First-principles data

crystal	theory	a-axis length [Å]	unit-cell edge length c [Å]	ρ [g/cm^3]	mean nearest-neighbour (NN) spacing [Å]	mean interlayer d-spacing [Å]	measured
2H-WS₂	rev-vdW-DF2	3.170	12.40	7.633	2.416	6.199	a = 3.164, c = 12.35 Å (hexagonal P63/mmc), density = 7.6 g/cm³ (hexagonal, 298 K)